Calculated properties

cobalt disilicide in No. 225, interstitial O atom (O_i), having pushed one Co off its site by LAK + defect scattering theory (remark: not checked against measurements; less reliable, as a host atom has left its site; another form may be the real one; another form has nearly the same energy) → specific residual resistivity (dilute limit) 26.1 μΩ cm per at.%